Calculated properties

Within DFT-r2SCAN, barium titanate (space group P4mm) (tetragonal perovskite structure, in tension along [001], other stresses relaxed) (remark: in r2SCAN the structure is unstable, or nearly so, even before it's strained; the structure may change to another form before the highest stress) is found to have a length of the most stretched Ba–O bond at 42.5% tensile strain of 2.979 angstrom, a length of the most stretched Ba–O bond at 45% tensile strain of 3.014 angstrom, a length of the most stretched Ba–O bond at 47.5% tensile strain of 3.055 angstrom, a length of the most stretched Ba–O bond at 50% tensile strain of 3.105 angstrom, a length of the most stretched Ba–O bond at 52.5% tensile strain of 3.188 angstrom and a length of the most stretched Ba–O bond at 53.6% tensile strain of 3.222 angstrom.